DFT results

solid Ga(iPr-amd)3, molecular crystal, space group R3, 1 formula unit per primitive cell, hypothetical packing copied from the In analogue, an ordered model of a disordered crystal | rev-vdW-DF2 | mean Ga-N bond length: 2.102 Å | shortest intermolecular C-H contact: 2.85 Å | shortest intermolecular C-C contact: 3.42 Å | shortest intermolecular H-H contact: 2.34 Å
solid Ga(C9H15N2)(Me)2 (C9H15N2 has SMILES CC(C)(C)NCc1ccc[n-]1), hypothetical P21/c molecular crystal with 4 formula units in the primitive cell, packing taken from the Al analog | rev-vdW-DF2 | mean Ga-N bond length: 2.044 Å | mean Ga-C bond length: 1.977 Å | shortest intermolecular C-H contact: 2.31 Å | shortest intermolecular N-H contact: 2.70 Å | shortest intermolecular H-H contact: 2.31 Å | shortest intermolecular Ga-C contact: 4.16 Å
solid Ga(C11H24N3)3 (C11H24N3 has SMILES CCN(CC)C(=NC(C)C)[N-]C(C)C), hypothetical C2/c molecular crystal with 2 formula units in the primitive cell, packing taken from the In analog | rev-vdW-DF2 | mean Ga-N bond length: 2.117 Å | shortest intermolecular H-H contact: 2.13 Å | shortest intermolecular C-H contact: 2.83 Å | shortest intermolecular C-C contact: 3.76 Å
solid Ga(C12H22N3)H2 (C12H22N3 has SMILES CN(C)Cc1ccc(CNC(C)(C)C)[n-]1), hypothetical C2/c molecular crystal with 4 formula units in the primitive cell, packing taken from the Al analog | rev-vdW-DF2 | mean Ga-N bond length: 2.217 Å | shortest intermolecular C-H contact: 2.34 Å | shortest intermolecular H-H contact: 1.97 Å | shortest intermolecular N-C contact: 3.37 Å | shortest intermolecular Ga-C contact: 4.28 Å